1. titanium disilicide (TiSi2) (Fddd, orthorhombic), C trapped at a vacancy of Ti: r2SCAN+rVV10 on rescaled r2SCAN geometries (remark: not checked against measurements) log10 of the vacancies per host atom needed to trap half of the C (100 °C) -8.9, log10 of the vacancies per host atom needed to trap half of the C (400 °C) -5.2, log10 of the vacancies per host atom needed to trap half of the C (800 °C) -3.5
2. iridium monosilicide (IrSi) (Pnma, orthorhombic), C trapped at a vacancy of Ir: r2SCAN+rVV10 on rescaled r2SCAN geometries (remark: not checked against measurements) log10 of the vacancies per host atom needed to trap half of the C (100 °C) -7.7, log10 of the vacancies per host atom needed to trap half of the C (400 °C) -4.4, log10 of the vacancies per host atom needed to trap half of the C (800 °C) -2.8
3. TiSi (Pnma), C trapped at a vacancy of Si: RPBE on rescaled r2SCAN geometries (remark: not checked against measurements) log10 of the vacancies per host atom needed to trap half of the C (100 °C) -30.1, log10 of the vacancies per host atom needed to trap half of the C (400 °C) -17.1, log10 of the vacancies per host atom needed to trap half of the C (800 °C) -11.1
4. cobalt monosilicide (CoSi) (P213, cubic), C trapped at a vacancy of Co: PBEsol on rescaled r2SCAN geometries (remark: not checked against measurements) log10 of the vacancies per host atom needed to trap half of the C (100 °C) -11.6, log10 of the vacancies per host atom needed to trap half of the C (400 °C) -6.8, log10 of the vacancies per host atom needed to trap half of the C (800 °C) -4.5
5. Nb (Im-3m), C trapped at a vacancy: r2SCAN+rVV10 on rescaled r2SCAN geometries (remark: not checked against measurements) log10 of the vacancies per host atom needed to trap half of the C (100 °C) -6.6, log10 of the vacancies per host atom needed to trap half of the C (400 °C) -4.0, log10 of the vacancies per host atom needed to trap half of the C (800 °C) -2.9
6. rhodium aluminide (RhAl) (Pm-3m, cubic), C trapped at a vacancy of Rh: r²SCAN (remark: not checked against measurements) log10 of the vacancies per host atom needed to trap half of the C (100 °C) -18.6, log10 of the vacancies per host atom needed to trap half of the C (400 °C) -10.6, log10 of the vacancies per host atom needed to trap half of the C (800 °C) -6.9